Simulation summary

[transition-state theory on ωB97M-V//r2SCAN+rVV10 with a CCSD(T) cluster correction] Si0.5Ge0.5 (100) (2x1, H termination, 1 H/dimer atom), reaction Si-H* + SiH2Cl2 → Si-SiH2Cl* + HCl (ligand exchange on a hydrogen-ended surface), 1.22 nm² simulation cell (remark: not checked against measurements; one random arrangement of the alloy): base-10 logarithm of the rate constant (s⁻¹) at 300 °C, with the adsorbed state as the initial state = -5.4, base-10 logarithm of the rate constant (s⁻¹) at 400 °C, with the adsorbed state as the initial state = -2.7
[transition-state theory on HSE06-D3(BJ)//r2SCAN+rVV10] otherwise Cl-covered Si(001)-2×1, reaction CH3* + H* → CH4(g) (recombinative desorption) at the two atoms of one dimer (Si-CH3 and Si-H), 2.36 nm² cell (remark: r2SCAN+rVV10 missed its lab check on barriers; the reference surface relaxed to a lower form): decimal log of the per-second rate constant for surmounting the reaction barrier at 400 °C = -6.6, decimal log of the per-second rate constant for surmounting the reaction barrier at 600 °C = -1.9, decimal log of the per-second rate constant for surmounting the reaction barrier at 800 °C = 1.1, decimal log of the per-second rate constant for surmounting the reaction barrier at 1000 °C = 3.1
[transition-state theory on rev-vdW-DF2//r2SCAN+rVV10] a-SiO2 surface with OH coverage of 4.1 nm⁻², etch step (*O)2SiCl2 + HCl(g) + H2O(g) → (*O)SiCl3 + *OH + H2O(g) (HCl breaking the Si-O back bond, with H2O as the proton's relay; once the site has reacted with 1 HCl), at the Si atom initially bonded to two O (1.60, 1.61 Å) and two Cl (2.02, 2.04 Å), 1.61 Å bond cleaved, 1.45 nm² surface cell (remark: r2SCAN+rVV10 missed its lab check on barriers; one patch of a glass that a learned potential made; one site of one small amorphous model; the products lie above the transition state; the surface is metastable, as it has a lower form): log10 of the forward rate constant (s⁻¹) at 25 °C, starting from the adsorbed reactant = -4.7, log10 of the forward rate constant (s⁻¹) at 250 °C, starting from the adsorbed reactant = 2.4, log10 of the forward rate constant (s⁻¹) at 600 °C, starting from the adsorbed reactant = 6.0